Sn2GeP4 (#11) by GGA-PBE => volume per atom 28.2 A^3/atom